DFT results

γ-stannous fluoride [#92], mobile holes (h⁺) by r2SCAN + SOC -> 300 K Seebeck coefficient when doped to 1e+18 carriers per cubic centimeter 545 uV/K, 300 K Seebeck coefficient when doped to 1e+19 carriers per cubic centimeter 348 uV/K, 300 K Seebeck coefficient when doped to 1e+20 carriers per cubic centimeter 164 uV/K, 300 K Seebeck coefficient when doped to 1e+21 carriers per cubic centimeter 50 uV/K
Cd(H2PO3)2·H2O [P-1], holes by HSE06 + SOC -> 300 K Seebeck coefficient when doped to 1e+18 carriers per cubic centimeter 706 uV/K, 300 K Seebeck coefficient when doped to 1e+19 carriers per cubic centimeter 508 uV/K, 300 K Seebeck coefficient when doped to 1e+20 carriers per cubic centimeter 311 uV/K, 300 K Seebeck coefficient when doped to 1e+21 carriers per cubic centimeter 126 uV/K
BaCa2(CO3)2F2 [#63], conduction-band electrons by HSE06 + SOC -> 300 K Seebeck coefficient when doped to 1e+18 carriers per cubic centimeter -588 uV/K, 300 K Seebeck coefficient when doped to 1e+19 carriers per cubic centimeter -392 uV/K, 300 K Seebeck coefficient when doped to 1e+20 carriers per cubic centimeter -206 uV/K, 300 K Seebeck coefficient when doped to 1e+21 carriers per cubic centimeter -61 uV/K
NaVO2F2 [#4], conduction-band electrons by r2SCAN + SOC -> 300 K Seebeck coefficient when doped to 1e+18 carriers per cubic centimeter -782 uV/K, 300 K Seebeck coefficient when doped to 1e+19 carriers per cubic centimeter -583 uV/K, 300 K Seebeck coefficient when doped to 1e+20 carriers per cubic centimeter -385 uV/K, 300 K Seebeck coefficient when doped to 1e+21 carriers per cubic centimeter -185 uV/K
Rb3Au3Sb2 [#166], conduction-band electrons by HSE06 + SOC -> 300 K Seebeck coefficient when doped to 1e+18 carriers per cubic centimeter -372 uV/K, 300 K Seebeck coefficient when doped to 1e+19 carriers per cubic centimeter -185 uV/K, 300 K Seebeck coefficient when doped to 1e+20 carriers per cubic centimeter -73 uV/K, 300 K Seebeck coefficient when doped to 1e+21 carriers per cubic centimeter -38 uV/K
YBi2O4Br [#123], mobile holes (h⁺) by r2SCAN + SOC -> 300 K Seebeck coefficient when doped to 1e+18 carriers per cubic centimeter 576 uV/K, 300 K Seebeck coefficient when doped to 1e+19 carriers per cubic centimeter 379 uV/K, 300 K Seebeck coefficient when doped to 1e+20 carriers per cubic centimeter 194 uV/K, 300 K Seebeck coefficient when doped to 1e+21 carriers per cubic centimeter 77 uV/K
BaCaSi [Pnma], holes by r2SCAN + SOC (remark: The undoped crystal's own electrons and holes change the coefficient by 10 μV/K or more up to 10¹⁹ per cm³ at 600 K and up to 10²⁰ at 900 K, and the second set's often at heavier doping and lower temperature too. Those values, of which some even have their sign reversed, hang on the gap, and on giving electrons and holes the same relaxation time. r2SCAN usually makes a gap too narrow. HSE06 gives these bands a gap of 0.68 eV) -> 300 K Seebeck coefficient when doped to 1e+18 carriers per cubic centimeter 549 uV/K, 300 K Seebeck coefficient when doped to 1e+19 carriers per cubic centimeter 352 uV/K, 300 K Seebeck coefficient when doped to 1e+20 carriers per cubic centimeter 170 uV/K, 300 K Seebeck coefficient when doped to 1e+21 carriers per cubic centimeter 57 uV/K
C2H5KN3O3PS2 [#2], conduction-band electrons by HSE06 + SOC (remark: The electrons are so heavy that they may hop rather than move in bands, which the calculation assumes) -> 300 K Seebeck coefficient when doped to 1e+18 carriers per cubic centimeter -673 uV/K, 300 K Seebeck coefficient when doped to 1e+19 carriers per cubic centimeter -474 uV/K, 300 K Seebeck coefficient when doped to 1e+20 carriers per cubic centimeter -277 uV/K, 300 K Seebeck coefficient when doped to 1e+21 carriers per cubic centimeter -86 uV/K
K2CuVS4 [#70], conduction-band electrons by HSE06 + SOC -> 300 K Seebeck coefficient when doped to 1e+18 carriers per cubic centimeter -677 uV/K, 300 K Seebeck coefficient when doped to 1e+19 carriers per cubic centimeter -479 uV/K, 300 K Seebeck coefficient when doped to 1e+20 carriers per cubic centimeter -284 uV/K, 300 K Seebeck coefficient when doped to 1e+21 carriers per cubic centimeter -101 uV/K
LiTbGe [#189], mobile holes (h⁺) by r2SCAN + SOC (remark: The undoped crystal's own electrons and holes change the coefficient by 10 μV/K or more up to 10²⁰ per cm³ at 300 K, up to 10²⁰ at 600 K and up to 10²¹ at 900 K, and the second set's often at heavier doping and lower temperature too. Those values, of which some even have their sign reversed, hang on the overlap, and on giving electrons and holes the same relaxation time. r2SCAN can close a real gap. In the DFT code and without spin-orbit coupling, HSE06 gives these bands no gap) -> 300 K Seebeck coefficient when doped to 1e+18 carriers per cubic centimeter -44 uV/K, 300 K Seebeck coefficient when doped to 1e+19 carriers per cubic centimeter -38 uV/K, 300 K Seebeck coefficient when doped to 1e+20 carriers per cubic centimeter 47 uV/K, 300 K Seebeck coefficient when doped to 1e+21 carriers per cubic centimeter 37 uV/K
C4H5ON2I [#2], conduction-band electrons by r2SCAN + SOC -> 300 K Seebeck coefficient when doped to 1e+18 carriers per cubic centimeter -663 uV/K, 300 K Seebeck coefficient when doped to 1e+19 carriers per cubic centimeter -465 uV/K, 300 K Seebeck coefficient when doped to 1e+20 carriers per cubic centimeter -270 uV/K, 300 K Seebeck coefficient when doped to 1e+21 carriers per cubic centimeter -90 uV/K
C4H9NaO7 [#2], mobile holes (h⁺) by r2SCAN + SOC (remark: The holes are so heavy that they may hop rather than move in bands, which the calculation assumes) -> 300 K Seebeck coefficient when doped to 1e+18 carriers per cubic centimeter 793 uV/K, 300 K Seebeck coefficient when doped to 1e+19 carriers per cubic centimeter 595 uV/K, 300 K Seebeck coefficient when doped to 1e+20 carriers per cubic centimeter 396 uV/K, 300 K Seebeck coefficient when doped to 1e+21 carriers per cubic centimeter 191 uV/K